Simulation summary

AlAsGa3Sb3 (P3m1, No. 156), +2% (10-10) biaxial strain
functional: PBEsol
DOS near EF (about ±0.2 eV): 0.035 states/eV per atom

HgLiSn (P6_3/mmc, No. 194)
functional: PBE
remark: doubtful
DOS near EF (about ±0.2 eV): 0.420 states/eV per atom

NbW6 (C2/m, No. 12), +2% (001) biaxial strain
functional: WC
DOS near EF (about ±0.2 eV): 0.383 states/eV per atom

Cu5NiSn2 (Pmm2, No. 25), uniaxial [010] strain of +0.8%
functional: LDA
DOS near EF (about ±0.2 eV): 0.350 states/eV per atom